Simulation summary

Crystal; System; Theory; Remark; ²H C_Q magnitude (mean of the 4 sites on O bonded to 1 Ga and 1 Zn) [MHz]
amorphous Ga-Zn oxide (Ga:Zn = 5:1); hydroxyl's H at interstitial H (charge +1); HSE06 on r2SCAN geometries; "such values missed their lab check, which had only other elements; a learned potential made the glass; some sites include a lasting rearrangement of the glass"; 0.229